H–Ge(100)(2×1) with one Ge–H bond per dimer atom, surface Ge atom (bonded to 3 Ge, and to Zr of the adsorbate; 0.3 Å above the adsorbate-free surface's top heavy atom) beside the adsorbed product of the step Ge-H* + ZrCp(NMe2)3 → Ge-Zr(C5H5)(NMe2)2* + HNMe2, adsorbed at an areal density of 0.78/nm² by r2SCAN+rVV10 (remark: the product may have lower forms) → shortest Ge–Ge bond length 2.49 Å, longest Ge-Ge bond distance 2.52 Å, r(Ge_surf–Zr_ads) 2.86 Å